Ca4 Ga12 Ir1 in Im$\bar{3}$m, #229 was studied in DFT (r2SCAN), where its volume equals 19.1 Å³/atom. Ir1 Mo1 Ni1 V1 in Pmmm, #47 was studied in DFT (r2SCAN), where its reflectance (450 nm) equals 64 %, its reflectance (550 nm) equals 67 %, its reflectance (633 nm) equals 65 % and its reflectance (650 nm) equals 64 %. Within r2SCAN+rVV10, Au3 Bi3 Sr1 in P6$_{3}$/m, #176 is found to have a unscreened plasma energy of free electrons of 1.67 eV, a least unscreened plasma energy over polarisations of 1.42 eV, a lowest plasmon of 10.98 eV, a sunlight absorbed by an opaque piece of 42 %, a daylight through a 10 nm film of 20 % and a width of hyperbolic range of 0.00 eV. Br1 Ho1 I2 in C2/m, #12 was studied in r2SCAN+rVV10 shifted to the HSE06 gap (remark: 4f levels left out), where its onset of direct absorption at 1 per μm equals 4.13 eV, its calculated onset above band gap equals 0.43 eV, its onset of direct absorption at 10 per μm equals 4.36 eV, its direct absorption at 589 nm equals 0.00 per μm and its efficiency of an ideal solar cell 0.5 μm thick by direct absorption equals 0.0 %. H2 I2 Mn1 in C2/m, #12 was studied in r2SCAN+U+rVV10, where its electron mass (along b) equals 0.77 m_e, its electron mass (along a) equals 0.86 m_e and its electron mass (along c) equals 46 m_e. Within r2SCAN+rVV10, the 119Sn Mössbauer spectrum of SnHSe2 in Pm is found to have a mean isomer shift against CaSnO3 or SnO2 of 2.78 mm/s. Within DFT (r2SCAN), Ag5 Se6 Sn1 in C2/m, #12 is found to have a states at the Fermi level per eV per atom of its element (Ag 4d) of 0.22, a states at the Fermi level per eV per atom of its element (Sn 5s) of 0.046, a states at the Fermi level per eV per atom of its element (Sn 5p) of 0.068 and a states at the Fermi level per eV per atom of its element (Se 4p) of 0.62. Within r2SCAN+rVV10, Mo1 S4 W1 in P$\bar{6}$m2, #187 is found to have a distance to the next valence band of 0.59 eV. Sc2ZrO in Cmmm was studied in DFT (r2SCAN), where its bulk modulus equals 92 GPa. Within r2SCAN + spin-orbit coupling, Cl1 Te1 Y1 in Pmmn, #59 is found to have a valence spin splitting of 0.00 meV, a valence spin splitting coefficient α of 0.00 eV Å, a conduction spin splitting of 0.00 meV and a conduction spin splitting coefficient α of 0.00 eV Å. Within r2SCAN+U, Gd1 Ni2 O4 in C2/c, #15 is found to have a field gradient Vzz (Gd) of -13.5 ×10²¹ V/m², a field gradient's asymmetry (Gd) of 0.50, a quadrupole coupling size (Gd) of 415 MHz and a highest NQR line (Gd) of 216 MHz. C$_{8}$H$_{6}$ClNO in P2$_{1}$/c, #14 was studied in r2SCAN+rVV10, where its energy of formation equals -0.18 eV/atom.